Calculated properties

compound  case  theory  remark  result
CHF3/chlorinated m-HfO2(-111) with 2.3 terminal + 6.9 bridging Cl nm⁻²  not dissociated, surface concentration 0.76E14 cm-2  rev-vdW-DF2//r2SCAN+rVV10  not checked against measurements  adsorption energy (negative if bound) -0.21 eV
EtOH adsorbed on Ge(110), with one H on each top Ge atom  coverage 0.74 per nm², intact  ωB97M-V//r2SCAN+rVV10  not checked against measurements  adsorption energy (negative if bound) -0.28 eV
1,3-cyclohexadiene on N(CH3)2-precovered Mo(110), 3.6 N(CH3)2 per nm²  1.12 nm² cell, chd: 1,3-cyclohexadiene  RPBE//rev-vdW-DF2  the same calculation in rev-vdW-DF2 missed its lab check on clean surfaces; the layer rearranges into a higher form than its reference, and a lower one may exist  adsorption energy (negative if bound) 1.32 eV; change in adsorption energy from the clean surface (positive if weaker) 2.33 eV
Al(C2H5)3* on Al/Co-terminated CoAl(110) precovered with 4.4 Cl*/nm²  periodic surface cell of 0.91 square nanometres  RPBE//rev-vdW-DF2  the same calculation in rev-vdW-DF2 missed its lab check on clean surfaces; the layer rearranges into a higher form than its reference, and a lower one may exist; an adsorbed state may be short-lived; it may split as it lands  adsorption energy (negative if bound) 0.90 eV; change in adsorption energy from the clean surface (positive if weaker) 1.14 eV
SiHF3 adsorbed at the Si-terminated ZrSi2(021) surface, indexed with c < a < b  -  RPBE//rev-vdW-DF2  the same calculation in rev-vdW-DF2 missed its lab check  adsorption energy (negative if bound) 0.07 eV; formation energy (against HF(g), SiH4(g) and H2(g)) -3.45 eV
Zr(NEtMe)4 adsorbed on bare In0.5Ga0.5As(110)  coverage 0.51 per nm², intact  RPBE-D3//r2SCAN+rVV10  the same calculation in r2SCAN+rVV10 missed its lab check; the alloy is an ordered stand-in  adsorption energy (negative if bound) -1.47 eV
CO on Si-terminated TaSi2(10-12) with 5.9 O atoms per nm² preadsorbed  periodic surface cell of 1.53 square nanometres  r2SCAN+rVV10//rev-vdW-DF2  the same calculation in rev-vdW-DF2 missed its lab check on clean surfaces; the surface itself rearranges  adsorption energy (negative if bound) -1.60 eV; change in adsorption energy from the clean surface (positive if weaker) -0.10 eV
Pt(MeCp)Me3 adsorbed on fluorinated bixbyite In2O3(111), with 3.4 bridging F per nm²  not dissociated, surface concentration 0.56E14 cm-2  RPBE-D3//r2SCAN+rVV10  not checked against measurements  adsorption energy (negative if bound) -0.99 eV
Nb(CH3)3Cl2 on Si-terminated NbSi2(10-12) with 16.9 Nb atoms per nm² preadsorbed  periodic surface cell of 1.53 square nanometres  optB88-vdW//rev-vdW-DF2  the same calculation in rev-vdW-DF2 missed its lab check on clean surfaces; the surface itself rearranges; the layer rearranges into a lower form than its reference; an adsorbed state may be short-lived; it may split as it lands; the layer is metastable  adsorption energy (negative if bound) -4.93 eV; change in adsorption energy from the clean surface (positive if weaker) -3.36 eV
MoBr4 adsorbed on Si-terminated Mo3Si(110) precovered with 7.4 Br per nm²  1.35 nm² cell  optB88-vdW//rev-vdW-DF2  the same calculation in rev-vdW-DF2 missed its lab check on clean surfaces  adsorption energy (negative if bound) -0.61 eV
atomic nitrogen on Co(0001) precovered with a monolayer of H at fcc hollow sites  coverage of 1.19 nm⁻²  r2SCAN+rVV10  not checked against measurements; at best metastable, as a reacted form is lower in r2SCAN+rVV10  adsorption energy (negative if bound) -3.43 eV; adsorption energy (against half a free N2 molecule) 1.37 eV
SiHMe3 adsorbed on α-cristobalite SiO2(101) with 4.9 F per nm²  not dissociated, surface concentration 0.61E14 cm-2  RPBE-D3//r2SCAN+rVV10  not checked against measurements  adsorption energy (negative if bound) -0.38 eV
Rh(hfac)(CO)2 adsorbed on Rh(211) precovered with 5.6 CH3 per nm²  1.78 nm² cell, hfac: hexafluoroacetylacetonate  RPBE//rev-vdW-DF2  the same calculation in rev-vdW-DF2 missed its lab check on clean surfaces  adsorption energy (negative if bound) 2.18 eV; change in adsorption energy from the clean surface (positive if weaker) 3.54 eV
AlN(10-10) with one OH on each top Al and one H on each top N, with adsorbed ZrCl4  not dissociated, surface concentration 1.08E14 cm-2  r2SCAN+rVV10  not checked against measurements; the surface is metastable, as it has a lower form  adsorption energy (negative if bound) -2.38 eV
TaF4 adsorbed on the Al-terminated (110) face of Al3Ta after preadsorption of 2.9 C2H5 species per nm²  periodic surface cell of 1.4 square nanometres  RPBE//rev-vdW-DF2  the same calculation in rev-vdW-DF2 missed its lab check on clean surfaces  adsorption energy (negative if bound) -1.81 eV; change in adsorption energy from the clean surface (positive if weaker) 0.11 eV
SiBr4 on Si(111) terminated by one H atom per surface Si atom  not dissociated, surface concentration 0.87E14 cm-2  RPBE-D3//r2SCAN+rVV10  not checked against measurements  adsorption energy (negative if bound) -0.37 eV
NO over fluorinated rutile SnO2(110) bearing F at 4.7 nm⁻² in terminal and 4.7 nm⁻² in bridging sites  not dissociated, surface concentration 0.78E14 cm-2  r2SCAN+rVV10  not checked against measurements; the gap nearly closes, so it's sensitive to the cell and method; depends on the slab's thickness  adsorption energy (negative if bound) -0.64 eV
cyclo[CH2CH2CH2CH2CH2] on Al-terminated D0₂₃-type ZrAl3(110)  -  r2SCAN+rVV10//rev-vdW-DF2  the same calculation in rev-vdW-DF2 missed its lab check  adsorption energy (negative if bound) -0.38 eV; formation energy (against CH4(g) and H2(g)) 3.55 eV
Si2H6 adsorbed on Ni/Si-terminated NiSi(111) precovered with 1.3 iPr-amd per nm²  1.54 nm² cell, iPr-amd: N,N'-diisopropylacetamidinate  rev-vdW-DF2  this method missed its lab check on clean surfaces; an adsorbed state may be short-lived  adsorption energy (negative if bound) -0.45 eV
TiBr4 adsorbed on Al-terminated γ-TiAl(110) precovered with 8.8 CH3 per nm²  periodic surface cell of 1.37 square nanometres  optB88-vdW//rev-vdW-DF2  the same calculation in rev-vdW-DF2 missed its lab check on clean surfaces; the surface itself rearranges; the layer rearranges into a lower form than its reference; the search may have missed a lower arrangement of the layer; may include a further rebuilding of the surface; the layer is metastable  adsorption energy (negative if bound) -0.83 eV
IrF6* on CO-precovered Ir(211), 7.3 CO nm⁻²  periodic surface cell of 1.09 square nanometres  rev-vdW-DF2  this method missed its lab check on clean surfaces; the layer has a lower arrangement that the search missed  adsorption energy (negative if bound) -2.54 eV
MoO2Cl2 adsorbed on graphite(0001)  coverage 0.77 per nm², intact  RPBE-D3//r2SCAN+rVV10  not checked against measurements  adsorption energy (negative if bound) -0.45 eV
MeOH adsorbed on GaAs(100)-(2×2), ending in As dimers with one H each  not dissociated, surface concentration 0.78E14 cm-2  RPBE-D3//r2SCAN+rVV10  not checked against measurements  adsorption energy (negative if bound) -0.34 eV
SiCl3F* on Co/Si-terminated CoSi2(110)  -  rev-vdW-DF2  this method missed its lab check  adsorption energy (negative if bound) -0.40 eV; formation energy (against HF(g), SiH4(g), HCl(g) and H2(g)) -4.04 eV